DFT results

A N-on-O substitution (NO) in BaGa2Si2O8 [C2/c] (8f position, fractional coordinates 0.14, 0.12, 0.73, synthesis conditions most favouring the defect) was studied in r2SCAN with HSE06 band edges, where its formation energy with the Fermi level at midgap equals 2.62 eV. a Ho2Ni2In(010) slab [Cmmm] (outermost layer In, subsurface Ho) was studied in r2SCAN, where its work function equals 4.15 eV. An interstitial Li atom (Li_{i}) in beta-ThCl4 was studied in r2SCAN+rVV10 with HSE06 band edges (remark: further charges may be stable), where its zero-phonon energy for hole capture at a centre of charge 0 equals 4.37 eV, its lattice relaxation energy for hole capture by the 0 charge state equals 0.74 eV, its ⟨ħω⟩ (h⁺ capture, initial q = 0) equals 32 meV, its HR factor S, lower limit (h⁺ capture, charge state 0) equals 23.0, its classical hole capture barrier from the configuration coordinate diagram (initial charge 0) equals 4.43 eV and its PL peak position for radiative hole capture by the 0 charge state equals 3.63 eV. BiIn2CrS6 [P21/m] was studied in r2SCAN+rVV10, where its E_exf (unrelaxed layer) equals 89.3 meV Å⁻², its center-to-center distance between adjacent layers in the bulk equals 9.87 Å and its closest interlayer contact distance equals 3.11 Å. Ga vacancy in ZnGaAsS [R3m] (in the growth that favours it most) was studied in r2SCAN with HSE06 band edges (remark: further charges may be stable), where its formation energy (charge +1, Fermi level at VBM) equals 2.24 eV, its formation energy (charge 0, Fermi level at VBM) equals 3.19 eV, its formation energy (charge -1, Fermi level at VBM) equals 3.32 eV, its formation energy (charge -2, Fermi level at VBM) equals 4.11 eV and its formation energy (charge -3, Fermi level at VBM) equals 5.48 eV. Within r2SCAN, ordered Mg0.8Zn0.2Cu [P4/mmm] is found to have an atomic volume of 14.6 Å3/atom. Within r2SCAN, a random alloy of Cu2Hg0.25Fe0.75GeS4 [I-42m] is found to have a ⟨d_NN(Hg–S)⟩ of 2.55 Å and a ⟨d_NN(Fe–S)⟩ of 2.33 Å. Within r2SCAN+rVV10, BiPCl [C2/m] is found to have a single-layer ionization energy (IE) of 5.59 eV, a monolayer electron affinity of 4.74 eV, a monolayer thickness t (top to bottom atomic plane) of 5.55 Å, a center-to-center distance between adjacent layers in the bulk of 7.99 Å and a closest interlayer contact distance of 3.39 Å. Within r2SCAN, the (110) surface of FeGa5 [I4/mcm] (ending in half a plane of Ga over Ga) is found to have a work function of 4.39 eV. Within r2SCAN, the (100) surface of Ni3PtSi2 [P4mm] (ending in Ni2Si over NiPtSi and, on the other side, ending in NiPtSi over Ni2Si) is found to have an average surface energy of 1.95 J/m^2 and an azimuthally averaged mean surface stress (tensile > 0) of 1.1 N/m. A Nd-on-Sr antisite (NdSr) in double perovskite Sr2NdTaO6 (at the allowed chemical potentials that minimize its formation energy) was studied in r2SCAN with HSE06 band edges (remark: further charges may be stable), where its formation energy with the Fermi level at midgap equals -1.20 eV. A single Cu ↔ Rb site swap in RbCuO [I4/mmm] (charge: 0) was studied in r2SCAN (remark: ends as another defect, in which an exchanged atom lies far from the site that it was given), where its close anti-site pair energy equals 2.37 eV. Within r2SCAN, a Sr(OH)2(001) slab [Pnma] (outermost layer OH, subsurface H, O and Sr, from the bulk band edges) is found to have a CBM depth below vacuum of 1.46 eV. Within r2SCAN with HSE06 band edges, O on F's site in ZnPtF6 [R-3] (in the growth that favours it most) is found to have a formation energy with the Fermi level at midgap of 1.62 eV. Within HSE06, a C-on-As substitution next to an As-on-B antisite (CAs–AsB) in cubic BAs [F-43m] (remark: As_B–C_As(0) can rearrange into a lower defect; As_B–C_As can rearrange into a lower defect) is found to have a pair binding energy (neutral pair from neutral constituents, positive if bound) of 2.88 eV. Within r2SCAN with HSE06 band edges, a vacancy on the Mg sublattice (VMg) in triclinic Mg2B2O5 (crystallographic site 2i, (x, y, z) = (0.27, 0.63, 0.9)) (remark: further charges may be stable) is found to have a full width at half maximum of the emission band at room temperature for electron capture at charge -1 of 0.88 eV.